First-principles data

compound; method; strain at the best match to Si(111) that keeps its symmetry [%]; smallest cell that fits Si(111) within 2% [Å²]; strain at the best simple match to Si(111) that keeps its symmetry [%]; strain at the best simple match to Si(111) [%]
L21 Fe₂MnSi; DFT (r2SCAN); 2.2; 167; 2.2; 2.2